Computed values

N on O's site in HfO2 (space group Pca21) (on the O site with 3 Hf neighbours at a mean 2.10 Å, net spin 1 μB at charge +2 and 0 μB at charge +1, in a metastable form at charge +1) was studied in HSE06 (remark: such energies were too low in their lab check), where its E_em for electron capture at q = +2 (vertical, if radiative) equals 2.75 eV, its vertical excitation energy from the defect level to the CBM, initial charge state +1 equals 5.24 eV, its vertical emission energy for radiative hole capture at charge state +1 equals 0.85 eV and its vertical excitation energy from the VBM to the defect level, initial charge state +2 equals 3.33 eV.